[r2SCAN on PBEsol geometries] orthorhombic NiSi in Pnma, randomly placed Si vacancies, concentration 12% on the silicon sublattice, 6.2 per 100 sites overall (remark: many defects may have changed form on relaxing; a cell changed shape, which a film might not allow): N(E_F) = 0.30 states/(eV atom)
[PBEsol + non-self-consistent spin-orbit coupling on rescaled r2SCAN geometries] cubic Nb in Im-3m, free-standing 0.45 nm diameter [110] nanowire, periodic cell containing 4 atoms (remark: run without spin, though it may be magnetic): N(E_F) = 1.83 states/(eV atom)
[RPBE on rescaled r2SCAN geometries] Au in Fm-3m, free-standing 1.04 nm diameter [110] nanowire, 14 atoms per repeat: N(E_F) = 0.365 states/(eV atom)
[r2SCAN on PBEsol geometries] cubic HfN in Fm-3m, randomly placed C atoms on N sites, concentration 6% on the nitrogen sublattice, 2.9 per 100 sites overall: N(E_F) = 0.31 states/(eV atom)
[DFT (PBEsol)] cubic CoAl in Pm-3m, free-standing 0.8 nm thick (110) film, 4 atomic planes, ordered array of 8.9 O adatoms per nm² on the upper surface: N(E_F) per atom of the conductor = 0.764 states/(eV atom)
[DFT (r2SCAN)] cubic Ta in Im-3m, free-standing 0.7 nm thick (110) film, 3 atomic planes, ordered array of 6.5 O adatoms per nm² on the upper surface: N(E_F) per atom of the conductor = 1.11 states/(eV atom)
[r2SCAN on rescaled PBEsol geometries] Pt in Fm-3m, free-standing 4.98 nm thick (111) film, 22 atomic layers: N(E_F) = 1.98 states/(eV atom)
[r2SCAN on PBEsol geometries] Rh in Fm-3m, randomly placed interstitial N atoms, 2.9 per 100 lattice sites: N(E_F) = 1.2 states/(eV atom)
[PBEsol on rescaled r2SCAN geometries] tetragonal MoSi2 in I4/mmm, free-standing 0.68 nm thick (110) film, 3 ML thick: N(E_F) = 0.513 states/(eV atom)
[PBEsol on rescaled r2SCAN geometries] cubic RhAl in Pm-3m, free-standing 1.83 nm diameter [110] nanowire, 84 atoms per unit cell, composition Al42Rh42: N(E_F) = 0.346 states/(eV atom)
[r2SCAN on PBEsol geometries] hexagonal TaSi2 in P6222, randomly placed Ta vacancies, concentration 10% on the tantalum sublattice, 3.2 per 100 sites overall: N(E_F) = 0.26 states/(eV atom)
[LDA on PBEsol geometries] amorphous-phase HfSi2, melt-and-quench method (remark: a learned potential made the glass): DOS at the Fermi level = 0.41 states/(eV atom), energy above the Cmcm crystal = 0.299 eV/atom